zero-bias junction of w-AlN(0001) with Ti-terminated TiN(111) on both sides, t$_{FE}$ = 10 cation layers, TiN (rock salt) strained to the FE, abrupt interfaces, single domain
functional: RPBE on r2SCAN+rVV10 geometries
remark: the same calculation in r2SCAN+rVV10 missed its lab check; sensitive to spin; includes any change in the interface's bonding
change in the electron barrier on polarization switching (pointing away from the electrode minus toward it): -0.37 eV

a shorted capacitor of wurtzite Al0.67Sc0.33N (0001) between Al(111) electrodes, 8 cation planes thick, ordered alloy with zigzag chains of the rarer cation, fcc Al strained to fit the film, abrupt single-domain model, with 1/3 H added for each outermost cation at its top interface, at the top electrode
functional: PBEsol with a finer k-mesh on r2SCAN+rVV10 geometries
remark: the same calculation in r2SCAN+rVV10 missed its lab check; an electrode reconstructed; includes any change in the interface's bonding
change in the electron barrier on polarization switching (pointing away from the electrode minus toward it): 0.05 eV

parallel-plate capacitor of wurtzite-type AlN(0001) with both W(110) plates grounded, 8 cation layers thick, bcc W strained to match the film, abrupt interfaces, single domain
functional: PBEsol with a finer k-mesh on r2SCAN+rVV10 geometries
remark: the same calculation in r2SCAN+rVV10 missed its lab check; includes any change in the interface's bonding
change in the electron barrier on polarization switching (pointing away from the electrode minus toward it): -0.75 eV

(001)-oriented polar orthorhombic Hf$_{0.5}$Zr$_{0.5}$O$_{2}$ (space group Pca2_1) between short-circuited (110)-oriented tungsten electrodes, 8 cation planes thick, ordered alloy, bcc W strained to fit the film, abrupt single-domain model, polarization counted from cubic fluorite, with 1/6 O removed for each outermost cation at its top interface, at the bottom electrode
functional: PBEsol on r2SCAN+rVV10 geometries
remark: the same calculation in r2SCAN+rVV10 missed its lab check; includes any change in the interface's bonding
change in the electron barrier on polarization switching (pointing away from the electrode minus toward it): -0.26 eV

a shorted capacitor of tetragonal (P4mm) BaTiO3 (001) between Pt(001) electrodes, 13 cation planes thick, ending in BaO, fcc Pt strained to fit the film, abrupt single-domain model
functional: r2SCAN+rVV10
remark: this method missed its lab check; includes any change in the interface's bonding
change in the electron barrier on polarization switching (pointing away from the electrode minus toward it): -0.43 eV
change in the electron barrier on polarization switching (pointing away from the electrode minus toward it, scaled to a thick film): -0.37 eV
effective screening length: -0.048 Å

short-circuited SrRuO$_{3}$/KNbO$_{3}$/SrRuO$_{3}$ (001) capacitor with a tetragonal P4mm film and RuO$_{2}$-terminated electrodes, single-domain KO-terminated slab, 17 cation layers thick, cubic perovskite SrRuO$_{3}$ constrained to the slab's in-plane lattice, abrupt contacts
functional: PBEsol with a finer k-mesh on r2SCAN+rVV10 geometries
remark: the same calculation in r2SCAN+rVV10 missed its lab check; sensitive to spin; a band edge may be pinned at the Fermi level; includes any change in the interface's bonding
change in the electron barrier on polarization switching (pointing away from the electrode minus toward it): 0.80 eV

orthorhombic (Pca2_1) ZrO$_{2}$(001) ferroelectric capacitor with V-terminated VN(111) electrodes at zero bias, t$_{FE}$ = 8 cation layers, B1-VN strained to the FE lattice, abrupt monodomain model, P vs. cubic fluorite
functional: r2SCAN+rVV10
remark: this method missed its lab check; the electrode is strained by up to 5.0%; includes any change in the interface's bonding
change in the electron barrier on polarization switching (pointing away from the electrode minus toward it): -0.20 eV
change in the electron barrier on polarization switching (pointing away from the electrode minus toward it, scaled to a thick film): -0.18 eV
effective screening length: -0.015 Å

zero-bias junction of w-AlN(0001) with Co-terminated CoSi$_{2}$(001) on both sides, film thickness 8 cation planes, fluorite CoSi$_{2}$ electrodes strained to the film, sharp interfaces, single domain
functional: RPBE on r2SCAN+rVV10 geometries
remark: the same calculation in r2SCAN+rVV10 missed its lab check; an electrode reconstructed; includes any change in the interface's bonding
change in the electron barrier on polarization switching (pointing away from the electrode minus toward it): 1.30 eV

short-circuited Pt/PbTiO$_{3}$/Pt heterostructure (tetragonal P4mm film, all layers (001)-oriented), 13 cation planes thick, ending in TiO2, fcc Pt strained to fit the film, abrupt single-domain model
functional: spin-polarized r2SCAN+rVV10 on geometries relaxed without spin
remark: the same calculation in r2SCAN+rVV10 missed its lab check; a band edge is near the Fermi level in r2SCAN+rVV10, so carriers may spill into the film; includes any change in the interface's bonding
change in the electron barrier on polarization switching (pointing away from the electrode minus toward it): 0.53 eV

zero-bias junction of w-Al$_{0.67}$Sc$_{0.33}$N(0001) with Rh-terminated RhAl(001) on both sides, abrupt-interface single-domain slab with 8 cation planes, minority cations forming ordered zigzag chains, film lattice imposed in plane on CsCl-type RhAl
functional: r2SCAN+rVV10
remark: this method missed its lab check; the electrode is strained by up to 5.3%; includes any change in the interface's bonding
change in the electron barrier on polarization switching (pointing away from the electrode minus toward it): 0.94 eV
change in the electron barrier on polarization switching (pointing away from the electrode minus toward it, scaled to a thick film): 1.02 eV
effective screening length: 0.043 Å

a shorted capacitor of wurtzite Al0.67Sc0.33N (0001) between B-ended TiB2(0001) electrodes, 8 cation planes thick, ordered alloy with zigzag chains of the rarer cation, AlB2-type TiB2 strained to fit the film, abrupt single-domain model
functional: PBEsol on r2SCAN+rVV10 geometries
remark: the same calculation in r2SCAN+rVV10 missed its lab check; the electrode is strained by up to 6.8%; an electrode reconstructed; includes any change in the interface's bonding
change in the electron barrier on polarization switching (pointing away from the electrode minus toward it): -1.30 eV

a shorted capacitor of polar (Pca21) Hf0.5Zr0.5O2 (001) between Zr-ended ZrB2(0001) electrodes, 8 cation planes thick, ordered alloy, AlB2-type ZrB2 strained to fit the film, abrupt single-domain model, polarization counted from cubic fluorite
functional: PBEsol with a finer k-mesh on r2SCAN+rVV10 geometries
remark: the same calculation in r2SCAN+rVV10 missed its lab check; includes any change in the interface's bonding
change in the electron barrier on polarization switching (pointing away from the electrode minus toward it): 0.34 eV

(001)-oriented ferroelectric PbTiO$_{3}$ film (P4mm) sandwiched between short-circuited cobalt-terminated CoAl(001) electrodes, film: 17 cation layers, termination: PbO, electrodes: CoAl (CsCl prototype) strained to the film, model: abrupt single-domain
functional: PBEsol on r2SCAN+rVV10 geometries
remark: the same calculation in r2SCAN+rVV10 missed its lab check; sensitive to spin; carriers spilled into the film in r2SCAN+rVV10, so barriers and fields reflect a pinned band edge, not the interface; includes any change in the interface's bonding
change in the electron barrier on polarization switching (pointing away from the electrode minus toward it): 0.73 eV

a shorted capacitor of wurtzite Ga0.67Sc0.33N (0001) between Nb-ended NbN(111) electrodes, 8 cation planes thick, ordered alloy with zigzag chains of the rarer cation, rock-salt NbN strained to fit the film, abrupt single-domain model
functional: r2SCAN+rVV10
remark: this method missed its lab check; the electrode is strained by up to 6.2%; includes any change in the interface's bonding
change in the electron barrier on polarization switching (pointing away from the electrode minus toward it): 0.13 eV
change in the electron barrier on polarization switching (pointing away from the electrode minus toward it, scaled to a thick film): 0.13 eV
effective screening length: 0.005 Å

a shorted capacitor of wurtzite AlN (0001) between Nb-ended NbN(111) electrodes, 8 cation planes thick, rock-salt NbN strained to fit the film, abrupt single-domain model
functional: PBEsol with a finer k-mesh on r2SCAN+rVV10 geometries
remark: the same calculation in r2SCAN+rVV10 missed its lab check; an electrode reconstructed; includes any change in the interface's bonding
change in the electron barrier on polarization switching (pointing away from the electrode minus toward it): 0.49 eV

a shorted capacitor of polar (Pca21) Hf0.5Zr0.5O2 (111) between Ru(0001) electrodes, 6 cation planes thick, ordered alloy, hcp Ru strained to fit the film, abrupt single-domain model, polarization counted from cubic fluorite, with 1 O added for each outermost cation at its top interface, at the bottom electrode
functional: LDA on r2SCAN+rVV10 geometries
remark: the same calculation in r2SCAN+rVV10 missed its lab check; includes any change in the interface's bonding
change in the electron barrier on polarization switching (pointing away from the electrode minus toward it): -0.15 eV